DFT results

1. CsNa2TaSe3O (Cm, monoclinic), under an applied pressure of 2 GPa: RS-DDH computed smallest direct gap 4.224 eV
2. Au7Ag2In2 (C2/m, monoclinic), uniaxial [001] strain of +1%, laterally clamped: TM density of states within about 0.4 eV of the Fermi level 0.304 states/eV per atom
3. CuZnF5 (C2/m, monoclinic): SevenNet-0 (machine-learned potential) bulk modulus 47 GPa
4. Sc3Y2Ga2N7 (R3m, rhombohedral), (0001) in-plane biaxial strain of +2.4%, no out-of-plane cell relaxation: EV93 hole mass (harmonic mean over directions) 0.528 m_e
5. Sn2GeSSe5 (P3m1, trigonal): CAM-B3LYP computed smallest direct gap 3.548 eV
6. Ru5Co (P2/m, monoclinic), constrained to the Fe5Co lattice: DFT (PBEsol) mean distance to the nearest neighbour 2.357 Å, mean distance from the Ru site to its 8 nearest neighbours 2.441 Å
7. TaWIrRh5 (Amm2): SG4 volume 14 Å³/atom
8. IrCo (Pm-3m, cubic), constrained to the IrAl lattice: PBEsol+DMFT largest lasting moment of a d shell in the paramagnet 1.094 μB, largest instantaneous moment of a d shell 1.742 μB, mass enhancement of the quasiparticles 2.470